Calculated properties

Calculations on NaCuO (I4/mmm) (for T = 300 K) with r2SCAN meta-GGA yield a lattice thermal conductivity of 5.2 W/(m K), an isotopically pure lattice thermal conductivity of 5.3 W/(m K), a lattice thermal conductivity in 100 nm grains of 3.7 W/(m K), a lattice thermal diffusivity of 2.2 mm²/s, an isochoric heat capacity of 2.35 MJ/(m³ K) and a heat capacity weighted anharmonic linewidth percent of frequency of 1.7.

Calculations on scandium iodide (R$\bar{3}$) (for T = 300 K) with r²SCAN+rVV10 yield a lattice thermal conductivity (a) of 1.6 W/(m K), a lattice thermal conductivity (b) of 1.6 W/(m K) and a lattice thermal conductivity (c) of 0.52 W/(m K).